Within DFT-PBEsol, Ti4Mo [C2/m, No. 12] is found to have a volume per atom of 16 Å3/atom.

In5Ga2P5As2 [R3m, No. 160] (at 3 GPa) was studied in DFT-HSE06, where its volume per atom equals 24 Å3/atom.

Within DFT-PBEsol, Zr4Si2CN [P-3m1, No. 164] is found to have a volume per atom of 15 Å3/atom.

Within PET-OMat-S (machine-learned potential), B20 RuGe [P213] is found to have a volume per atom of 15 Å3/atom.

SrMgIn2 [Fm-3m] was studied in TPSS, where its volume per atom equals 27 Å3/atom.

Within rVV10, ordered BaI1.5Br0.5 [P-4m2, No. 115] is found to have a volume per atom of 45 Å3/atom.

ordered CdS0.5Te0.25Se0.25 [I-4m2, No. 119] was studied in MACE-MPA-0 (machine-learned potential), where its volume per atom equals 24 Å3/atom.

Within DFT-HSE06, YRhC2 [Amm2, No. 38] (+2% uniaxial strain along [010]) is found to have a volume per atom of 13 Å3/atom.

Sc9Hf2Zr [Immm, No. 71] (-0.75% uniaxial strain along [010]) was studied in DFT-HSE06, where its volume per atom equals 24 Å3/atom.

SrCaPt2Ge2Si4 [Amm2] was studied in HISS, where its volume per atom equals 18 Å3/atom.

Within optPBE-vdW, Rh2PdZn3 [P4/mmm] is found to have a volume per atom of 14 Å3/atom.

Within PET-OMat-S+D3(BJ) (machine-learned potential), MgSc2SiN4 [I-42m, No. 121] is found to have a volume per atom of 13 Å3/atom.